Computed values

C10H11F4N3O6 (C2)
functional: r²SCAN+rVV10
me* along b: 9.4 m_0